Calculated properties

ωB97M-V/SMD//B3LYP-D4 run on first intermediate in the aqueous cleavage of the Si-O bond of SiF3-OSn(OH)3 (a cluster model of a silicate of Sn) by HF with H3O⁺, 3 further explicit waters, etchant at 1 mol/L, its parts already together, associative path; at this point: adduct finished: Si–O(leaving group) Wiberg bond index = 0.75, charge of the central Si in Knizia's intrinsic atomic orbital scheme = 2.03 e, IAO atomic charge on the departing O atom = -1.03 e
HSE06 on r²SCAN geometries run on amorphous In-Ga oxide (In:Ga = 1:2), O atom (bonded to 1 In and 2 Ga; 3.51 Å from the defect) (the higher in coupling of 2 such) at an O vacancy (charge +2; the missing O was bonded to 2 In and 1 Ga; nearest metals In at 1.6 Å, Ga at 2.6 Å, In at 2.6 Å, Ga at 3.1 Å and Ga at 3.6 Å) (remark: such values missed their lab check; a learned potential made the glass; includes a lasting rearrangement of the glass) finished: nuclear quadrupole coupling constant C_Q of ¹⁷O = 4.95 MHz
r²SCAN run on amorphous Ga-Zn oxide (Ga:Zn = 1:1), Zn atom (neighbours O at 1.90, 1.99, 2.01 and 2.07 Å; nearest metal Zn at 2.81 Å; 4.48 Å from the defect) at an O vacancy holding one H (charge 0; as H on metal; the missing O was bonded to 2 Ga and 1 Zn; nearest metals Ga at 1.8 Å, Ga at 1.8 Å, Ga at 3.5 Å, Zn at 3.6 Å and Zn at 3.6 Å) (remark: a learned potential made the glass; this form is never the stable one in HSE06) finished: local s spin magnetization inside the PAW sphere = 0.003 electrons, p spin population ρ_p inside the atom's PAW sphere = 0.002 electrons, d-orbital spin population in the atom's PAW sphere = 0.001 electrons
r²SCAN run on a-In–Ga–Zn–O with cation ratio In:Ga:Zn = 1:4:1, Zn atom (bonded to 4 O at 1.90 to 2.19 Å), pristine structure from quench run 7 (remark: such values missed their lab check; a learned potential made the glass) finished: C_Q (e²qQ/h) of ⁶⁷Zn = 37.4 MHz, EFG tensor asymmetry = 0.41
r²SCAN+rVV10//rev-vdW-DF2 run on dissociation of SiF3N(CH3)2* into SiF2N(CH3)2* and F* on the Si-terminated HfSi(210) surface (lattice parameters b < c < a) (remark: not checked against measurements) finished: ΔE_rxn (species adsorbed separately) = -0.73 eV
DD-r²SCAN run on 4H-SiC, vacancy on the Si sublattice adjacent to C-site B, on the hexagonal site of Si and the quasi-cubic site of C, magnetic moment 1 μB at charge 0 and 2 μB at charge -1, metastable configuration at charge 0 (remark: the same atoms are lower as another defect; may be a broken-symmetry spin state; such values missed their lab check) finished: reorganization energy in charge state 0, from the optimized geometry of charge state -1 = 0.28 eV, Huang-Rhys parameter for charge state 0, from the relaxed geometry of charge state -1 = 5.1, ħω_eff, charge state q = 0, along the 0/-1 configuration coordinate = 45 meV, reorganization energy in charge state -1, from the optimized geometry of charge state 0 = 0.28 eV, Huang-Rhys parameter for charge state -1, from the relaxed geometry of charge state 0 = 5.2, ħω_eff, charge state q = -1, along the 0/-1 configuration coordinate = 43 meV
r²SCAN ΔSCF on r²SCAN+rVV10 geometries run on clean, dimerized Si0.5Ge0.5(100) with p(2x2) dimer buckling, C atom (bonded to H and 2 C) of intact adsorbed acetylacetone (enol), coverage 0.82 × 10¹⁴ cm⁻² (remark: not checked against measurements; one random arrangement of the alloy) finished: C 1s binding energy shift relative to C bonded to H and 2 C in gas-phase acetylacetone = -1.20 eV, initial-state part of the C 1s shift (relative to C bonded to H and 2 C in gaseous Hacac) = 0.69 eV, final-state (screening) part of the C 1s shift (relative to C bonded to H and 2 C in gaseous Hacac) = -1.89 eV
PBEsol (partly with r²SCAN force constants) + T-matrix and Boltzmann transport run on bixbyite In2O3 (space group Ia-3), Ru on In's site, S6-symmetric In site, charge +2, 3 unpaired electrons, no free-carrier scattering, 1e20 defects/cm³ (remark: the same calculation in r2SCAN missed its lab check on dopants that give free carriers; leaves out scattering by the defect's spin or reorientation; the change in the bonds probably reaches beyond the atoms calculated) finished: phonon thermal conductivity at 300 K with the defect's mass mismatch but unchanged force constants = 12.8 W/mK
BEEF-vdW on rev-vdW-DF2 geometries run on uncoated θ-TaN(0001) whose outermost layer is Ta, ordered monolayer of the phosphonic acid C18H39O3P (R-PO(OH)2 → RPO3H* + ½ H2, R = octadecyl), coverage 4.48 molecules nm⁻², 1 per surface cell (remark: not checked against measurements; the uncoated surface has a lower, rebuilt form) finished: reaction energy per molecule relative to the uncoated surface and gas-phase molecules (negative = favorable) = -3.66 eV
harmonic transition-state theory on r²SCAN+rVV10//rev-vdW-DF2 run on the reaction SiH4* → SiH3* + H* on Ni/Si-terminated NiSi(111) precovered with 6.9 Cl per nm², 1.16 nm² cell (remark: the same calculation in rev-vdW-DF2 missed its lab check on clean surfaces' barriers; the layer rearranges into a higher form than its reference, and a lower one may exist) finished: log10 of the reverse reaction rate per site in s⁻¹ at unit coverages and 300 °C = 7.4
PBEsol on rescaled r²SCAN geometries run on IrSi (space group Pnma), free-standing 1.26 nm thick (001) film, 16 atomic layers, both faces Si-terminated and cut 0.89 Å above the next Ir layer, 300 K, current along [010] (remark: not checked against measurements) finished: ballistic conductance normalised to width = 11.3 G₀/nm, ballistic electrical conductance divided by cross-section area = 0.700 ×10¹⁵ S/m², specific ballistic conductance (G/A) divided by its bulk value = 1.01, bulk-normalized conductivity (CRTA, same τ as bulk) = 0.822
HSE run on Al8SbAs7 (space group F-43m), P on Sb's site, an ordered alloy finished: distance between P and its nearest neighbor Al in the 0 charge state = 2.39 Å, Δr(P) from the lattice site, q = 0 = 0.00 Å
RPBE on r²SCAN geometries run on RhSi (space group Pnma), Rh-site Zr, chemical potentials bounded by the elemental phases or spontaneous vacancy formation, competing compounds not considered (remark: not checked against measurements; may not be converged with the cell's size) finished: solution energy of Zr under Rh-rich conditions, relative to bulk Zr = 1.54 eV, solution energy of Zr under Si-rich conditions, relative to bulk Zr = -0.04 eV
HISS run on alpha-quartz SiO2 (space group P3_221), Li interstitial adjacent to O-site C, spin-polarized, total moment 1 μB at charge state 0 and 0 μB at charge state -1 (remark: such values missed their lab check) finished: 0 K emission peak width (FWHM) for capture of a CBM electron by the 0 charge state = 0.67 eV, emission linewidth at 0 K for hole capture by the -1 charge state = 0.68 eV
r²SCAN+rVV10 run on fluorinated anatase TiO2 (001) surface (4.7 terminal F/nm²) with 6.2 HF/nm² adsorbed, 1.28 nm² supercell (remark: a rebuilt layer, which a real surface needn't reach; from a provisional projection) finished: mean ICOHP for H-O pairs where the added H binds to 1 O = -8.91 eV, ICOBI bond index of the H–O bonds, averaged over added H with O coordination number 1 = 0.71
PW6B95-D3(BJ)//ωB97X-D3(BJ) run on post-reaction complex for the gas-phase ligand metathesis RhCl3 + SiH2I2 → RhCl2I + SiH2ClI, 2S+1 = 1 (remark: not checked against measurements; a ground state's spin is unsure) finished: enthalpy minus the summed enthalpies of the isolated reactants, all at 298 K = -166.5 kJ mol⁻¹
r²SCAN run on added Rh atom in a-Ge2As3Se5, charge 0 e, most stable site in each amorphous cell, cell-averaged (remark: this method missed its lab check; a learned potential made the glass; charge or spin leaves the guest in some cells; the guest binds to a flaw of the glass in some cells) finished: distance from Rh to its nearest neighbor = 2.42 Å
BEEF-vdW on rev-vdW-DF2 geometries run on bare W(110), ordered monolayer of the thiol C18H38S (R-SH → RS* + ½ H2, R = octadecyl) (remark: this kind of calculation missed its lab check) finished: grafting density σ with minimum energy per molecule (σ = 3.54, 4.04 or 4.72) = 3.54 molecules/nm²
RPBE//rev-vdW-DF2 run on Si2H6* → SiH3SiH2* + H* step on a CoSi(100) slab with Co/Si termination and 2.6 acac per nm² already adsorbed, 1.56 nm² cell, acac: acetylacetonate (remark: the clean surface's cell may differ in width) finished: change in transition-state energy from the clean surface, with both energies relative to the gas = 1.42 eV
ωB97M-V//ωB97X-D3(BJ) run on the gas-phase dissociation YCl3(thf)⁺ → YCl2(thf)⁺ + Cl, thf: tetrahydrofuran (remark: not checked against measurements) finished: ΔE of dissociation at 0 K = 1.24 eV
PBEsol on HSE06 geometries run on alpha-Al2O3 (space group R-3c), Al-site Ru, charge state +2, total spin 3/2, approximate point group C3 finished: N↑ − N↓ summed over all Al atoms = 0.07 electrons, N↑ − N↓ summed over all O atoms = 1.07 electrons, N↑ − N↓ summed over all Ru atoms = 1.85 electrons
PBE0-D3(BJ)//ωB97X-D3(BJ) run on gas-phase dissociative electron attachment e⁻ + BMe2(OPh) → BMe2⁻ + OPh (remark: not checked against measurements) finished: thermochemical onset at 0 K = 4.97 eV
r²SCAN+rVV10 run on wurtzite GaN with Ca on 25% of the cation sites and Nb on 12.5% of the cation sites, stress-free, one quasi-random Ga30Ca12Nb6N48 cell (remark: not checked against measurements) finished: open-circuit LA velocity along c, v_L^D = 5.59 km s⁻¹
HSE06 ΔSCF run on amorphous Al2O3 on amorphous InGaZn4O7, O atom (bonded to 2 Al at 1.78 to 1.92 Å and 2 Zn at 2.02 to 2.15 Å; 2.7 Å from the defect's centre; 0.2 Å into the amorphous Al2O3 from the interface) at an O vacancy with added F (charge +1; 2.1 Å into the amorphous Al2O3 from the interface) in a stack (remark: atoms' shifts narrowly missed their lab check; one small model of the interface) finished: O 1s BE shift vs. the same atom without the defect = 0.56 eV
RPBE ΔSCF on r²SCAN+rVV10 geometries run on bare Al(111) surface, surface Al atom (bonded to 9 Al, and to Si of the adsorbate; level with the adsorbate-free surface's top heavy atom) beside the adsorbed product of the step SiH2Cl* → SiH2* + Cl* (earlier: SiH2Cl2 dissociates at its bond to Cl), coverage 0.91 × 10¹⁴ cm⁻² (remark: its lab check passed, but had no case like this; the product may have lower forms) finished: Al 2p3/2 binding energy (referenced to the Fermi level, calibrated to one measured line) = 72.92 eV, Al 2p3/2 BE shift from the substrate signal = 0.27 eV
HSE run on wurtzite AlN (space group P6_3mc), Al-site Zn adjacent to Al-site Ga, charge 0, spin 1/2, about Cs symmetry, nucleus: N with 2 Al at 1.85 Å, 1 Ga at 1.95 Å and 1 Zn at 1.96 Å, 3.23 Å from the atom with the most spin finished: p contribution to the site's PAW-sphere spin magnetisation = 0.053 electrons
harmonic transition-state theory on rev-vdW-DF2 run on reaction AlH3(N(CH3)3)* → AlH3* + N(CH3)3* on Al/Ni-terminated NiAl(110) precovered with 0.6 iPr-amd per nm², 1.64 nm² cell, iPr-amd: N,N'-diisopropylacetamidinate (remark: this method missed its lab check on clean surfaces' barriers; only an estimate, as no saddle converged; may be too fast, as any rise to the separated fragments isn't counted) finished: log10 of the forward rate constant in s⁻¹ at 200 °C = 6.1, log10 of the forward rate constant in s⁻¹ at 300 °C = 7.3, log10 of the forward rate constant in s⁻¹ at 400 °C = 8.1, base-10 logarithm of the reaction probability per incident gas molecule at 300 °C, if not blocked by the layer = 0.0
r²SCAN-D4/SMD//B3LYP-D4 run on aqueous cleavage of the Si-O bond of Si(OH)F2-OH by HO2⁻ (keeping its O-O bond), 3 extra explicit H2O, [etchant] = 1 M, associative pathway (remark: this method missed its lab check; the change with temperature is unreliable) finished: log10 of the per-bond transition state theory rate in s⁻¹ at 80 °C in 1 M etchant = 0.6
r²SCAN molecular dynamics run on clean Si(100) surface with the p(2×2) buckled-dimer reconstruction, one impact of a neutral 25 eV Kr atom, normal incidence, aimed 0.1 Å from the topmost Si atom, impact parameters 0.10 Å to top-layer Si and 1.82 Å to Si lying 1.4 Å below the top, slab temperature 0 K, depth measured from the topmost host atom (negative above it) (remark: one trajectory, not a mean) finished: ΔE_pot at 610.3 fs = 8.34 eV
HSE run on HfSiO4 (space group I41/amd), interstitial Sb, in the lowest form on its migration path (remark: a rival form or path lies close; not checked against measurements) finished: relaxation volume in charge state -1 with the Fermi level at the valence band maximum = 23.5 Å³, relaxation volume for q = -1, E_F at the CBM = 19.5 Å³
r²SCAN molecular dynamics run on Sb2Te3, Sb PKA, quintuple-layer tetradymite, 6 bonded Te, 140 atoms at 0 K with the r2SCAN+rVV10 lattice, PKA direction roughly 3° from [11-20], 43° from pointing at a bonded neighbour, its line passing 0.2 Å from the Sb atom 4.3 Å ahead finished: greatest distance of the primary recoil atom from its original site for an initial kinetic energy of 6.91 eV = 2.22 Å, greatest distance of the primary recoil atom from its original site for an initial kinetic energy of 7.57 eV = 2.70 Å, greatest distance of the primary recoil atom from its original site for an initial kinetic energy of 8.29 eV = 2.72 Å
DD-PBE0 on HSE06 geometries run on h-BN, B-site Si adjacent to N-site O, q = -1, S = 1/2, approximately C1 symmetry, experimental lattice (remark: this charge is never the stable one) finished: N↑ − N↓ summed over all B atoms = 0.30 electrons, N↑ − N↓ summed over all N atoms = 0.14 electrons, N↑ − N↓ summed over all O atoms = 0.08 electrons, N↑ − N↓ summed over all Si atoms = 0.49 electrons